First-principles data

compound; case; method; remark; result
amorphous In2O3 capped with amorphous HfO2; "O atom (bonded to 1 H at 0.97 Å and 2 In at 2.17 to 2.18 Å; bonded to the added H; 5.6 Å into the amorphous In2O3 from the interface) at an O vacancy with added 2 H (charge +4; 2.1 Å into the amorphous In2O3 from the interface) in a stack"; r2SCAN ΔSCF on HSE06 geometries; "atoms' shifts narrowly missed their lab check; one small model of the interface; the passivant doesn't stay bonded at the defect"; O 1s binding energy shift relative to the average inside the defect-free amorphous In2O3 2.52 eV
baddeleyite-type hafnium(IV) oxide; N–Ta defect pair (N_i–Ta_Hf), charge 0, at a 3-fold site of O, C1 symmetry; HSE06 at r2SCAN's lattice; -; N–O bond length at the defect 1.459 angstrom